DFT results

## hydroxylated monoclinic HfO2(-111) surface (2.3 terminal OH/nm², 2.3 bridging OH/nm²), surface Hf atom (bonded to 6 O, and to O of the adsorbate; 1.8 Å below the adsorbate-free surface's top heavy atom) beside intact adsorbed tBuOH, adsorbed at an areal density of 0.76/nm²
PBEsol ΔSCF on r²SCAN+rVV10 geometries results
remark: its lab check passed, but had no case like this; less sure for a transition metal in a compound
core-level Hf 4f7/2 binding-energy shift (relative to the substrate's own line): 0.23 eV

## (110) facet of NiF2, reaction Ni(TMEDA)* + 2 F* → Ni vacancy + NiF2(TMEDA)(g) (TMEDA = tetramethylethylenediamine) at a top Ni atom (originally bonded to 5 F), periodic surface cell, 1.20 nm² in area
rev-vdW-DF2//r²SCAN+rVV10 results
remark: not checked against measurements; another spin state is close in energy
desorption energy of the etch product: 5.05 eV

## tungsten mononitride (Pm-3m, no. 221), interstitial Re diffusion
RPBE on r²SCAN geometries results
remark: not checked against measurements
migration barrier (in all three dimensions): 4.99 eV
solution energy at the highest saddle (against bulk Re): 6.64 eV
energy of the true interstitial above the lowest form, where it takes a host atom's site: 0.19 eV
migration barrier as a true interstitial, never resting on a host atom's site: 8.89 eV

## gas-phase ion-pair formation e⁻ + NbCl4(OiPr) → NbCl3(OiPr)⁺ + Cl⁻ + e⁻
PBE0-D3(BJ)//ωB97X-D3(BJ) results
remark: not checked against measurements
thermochemical threshold energy at 0 K: 6.50 eV

## (101) surface of α-cristobalite SiO2 with 4.9 Q³ silanols per nm², reaction O-InMe2* + H2Se → O-InMe(SeH)* + CH4 (co-reactant's ligand exchange; following O-H* + InMe3 → O-InMe2* + CH4; the grafted In is bonded to one O and one OH of the surface), simulation box cross-sectional area: 1.63 nm2
RPBE//r²SCAN+rVV10 results
remark: r2SCAN+rVV10 missed its lab check on barriers
activation barrier (from the adsorbed state): 0.84 eV
transition-state energy (relative to the separated reactants): 0.75 eV
reverse barrier (from the adsorbed products): 1.98 eV

## Ga3AlP4 (P-43m, no. 215), Ar interstitial (Ar_i), alloy with ordered site occupancies
r²SCAN results
distance from the Ar atom to its nearest neighbour, Ga (charge +2): 2.51 Å
distance from the Ar atom to its nearest neighbour, Al (charge 0): 2.44 Å

## Ti interstitial in hydrogenated amorphous silicon carbonitride (a-SiCN:H, 21 at.% H), q = +2, EF = Eg/2 above the VBM, average of the lowest-energy sites of all cells
DD-PBE0 on r²SCAN geometries results
remark: not checked against measurements; the glass is a bond-switching model; the guest binds to a flaw of the glass in some cells
solution energy (against a free Ti atom): -5.34 eV

## the gas-phase reaction WCl5 + Si(NH2)(OSiH3)3 → W(NHSi(OSiH3)3)Cl4 + HCl, second reactant: a molecular model of an amino group on oxide; surface modeled: silicon oxynitride
PW6B95-D3(BJ)//ωB97X-D3(BJ) results
remark: not checked against measurements; strong spin-orbit coupling is left out
activation enthalpy at 298 K (from separated reactants, doublet path): -6.0 kJ/mol

## Rh self-interstitial diffusion along the Σ3 (112)[1-10] symmetric tilt GB in CsCl-type RhAl
r²SCAN results
remark: not checked against measurements
segregation energy from the same defect in bulk RhAl (negative if bound): -2.41 eV

## antipolar orthorhombic (Pbca) Hf0.5Zr0.5O2 with Gd on 12.5% of the cation sites and compensating vacancies on 3.12% of the O sites, clamped to the polar phase's (111) plane at 0% biaxial strain, in its own lowest orientation, one quasi-random Hf14Zr14Gd4O62 cell
r²SCAN+rVV10 results
remark: not checked against measurements
shortest edge of the pseudocubic cell: 5.074 Å
middle edge of the pseudocubic cell: 5.142 Å
longest edge of the pseudocubic cell: 5.248 Å

## a single O adatom on bare CoSi2(111), ending in a Si-Co-Si trilayer
r²SCAN+rVV10 results
distance to the nearest Si atom (at its lowest site): 1.61 Å
height above the clean surface's outermost atom (at its lowest site): 1.09 Å
Bader charge (at its lowest site): -1.38 e
magnitude of its Hirshfeld spin moment (at its lowest site): 0.00 μB

## bare Mo(110), band of the C-H stretch of CH3 bonded to Mo and Si (the lower in wavenumber of 2 such; 2 modes per cell) at the reacting site after the step SiMe3(NMe2) → SiMe3* + NMe2*, 1.1 nm² cell
rev-vdW-DF2 results
remark: not checked against measurements; the product may have lower forms
infrared intensity (per cell, field normal to the surface): 0.4 km/mol

## reaction Ir(C2H4)2(Cp)* → Ir(C2H4)(Cp)* + C2H4* on Ir(111) precovered with 3.7 NH per nm², slab area 1.61 × 10⁻¹⁴ cm² per cell
rev-vdW-DF2 results
remark: this method missed its lab check on clean surfaces' barriers; the layer has a lower arrangement that the search missed; the search may have missed a lower arrangement of the layer; a lower path, on which other bonds change too, may exist; DFT didn't follow the whole path
activation barrier from the adsorbed reactant: 1.89 eV
energy of the transition state relative to the gas-phase reactant: 0.95 eV

## amorphous Sc2O3, one He atom, at one cell's lowest site, centred 2.08 Å from the nearest atom of the undisturbed glass, closest contact He to O 2.51 Å
r²SCAN on r²SCAN+rVV10 geometries results
remark: not checked against measurements; a learned potential made the glass; bonds of the glass change
solution energy (from the free gas, negative if bound): 0.33 eV

## third transition state in the aqueous cleavage of the Si-Si bond of SiHF-Si on an edge of a ten-atom cage cut from silicon and capped with H, as on a (100) face (a cluster model of silicon) by water (helped by H3PO4), 3 further explicit waters, etchant at 1 mol/L, associative path; at this point: 3 H transfers
ωB97M-V/SMD//B3LYP-D4 results
intrinsic atomic orbital charge on the central Si: 1.29 e
intrinsic atomic orbital charge on the leaving Si: -0.25 e

## single Rh-for-Ti substitution in the uppermost atomic plane of Ti(0001)
r²SCAN+rVV10 on rescaled rev-vdW-DF2 geometries results
remark: the same calculation in rev-vdW-DF2 missed its lab check on pure metals; magnetic, but relaxed without spin
substitution energy (Rh taken from solid Rh, Ti returned to solid Ti): -1.63 eV
segregation energy (from the like site 4.5 Å deep, negative if this site is favored): -0.59 eV